a free-standing (111) slab of monoclinic (P21/c) Hf0.5Zr0.5O2 with 6 cation layers (alternate hafnium and zirconium planes, bare faces, 2 yttrium in place of hafnium and 1 oxygen vacancy per 49 Å² cell, dopants in the second cation layer) was studied in r2SCAN+rVV10 (remark: not checked against measurements; the k-mesh can miss a band edge), where its depth of the valence band maximum below the vacuum level of the face near the dopants equals 6.36 eV, its ionization potential on the side away from the dopants equals 7.17 eV, its electron affinity (EA) at the face closest to the dopants equals 2.55 eV, its EEA at the face opposite the dopant side equals 3.37 eV and its theoretical electronic band gap (counting any surface states) equals 3.8 eV.

a free-standing Hf0.5Zr0.5O2 slab (parent phase: tetragonal P42/nmc, orientation: (110), cation layers: 12) (3.6 x 3.6 x 5.2 Å reference cell for hkl, interleaved Hf and Zr planes, uncovered surfaces) was studied in one-shot HSE06 on r2SCAN+rVV10 orbitals and geometries (remark: not checked against measurements; it may have no barrier to the lower form; only metastable; the k-mesh can miss a band edge), where its ionization energy averaged over both surfaces equals 8.18 eV and its electron affinity χ (two-surface average) equals 2.92 eV.

Within one-shot HSE06 on r2SCAN+rVV10 orbitals and geometries, a polar o-phase (Pca21) HfO2 (111) film with 6 layers of metal ions and vacuum on both sides (polarization along c, 1 OH⁻ added on the face P points toward and 1 H⁺ on the face it points away from, 2 Gd replacing Hf with 1 O vacancy per 45 Å² cell, dopants in the first cation layer of the face P points away from) (remark: not checked against measurements; includes a lasting rearrangement of the host; sensitive to the arrangement of H; the k-mesh can miss a band edge; 4f levels left out) is found to have an ionization potential (IP) on the positive-polarization side of 7.28 eV, an ionization potential of the negatively polarized surface of 5.72 eV, an EA of the positively polarized surface of 2.58 eV, an E_vac − E_CBM at the negative polar face of 1.03 eV and a theoretical electronic band gap (counting any surface states) of 4.7 eV.

a free-standing HfO2 slab (parent phase: tetragonal P42/nmc, orientation: (110), cation layers: 6) (NH3 adsorbed on both surfaces at 1 per 26 Å² each, indexed to lattice parameters 3.6, 3.6 and 5.2 Å) was studied in HSE06 on r2SCAN+rVV10 geometries (remark: this method missed its lab check; it may have no barrier to the lower form; sensitive to the arrangement of H; only metastable; the k-mesh can miss a band edge), where its ionization energy from the bulk VBM averaged over both surfaces equals 7.46 eV.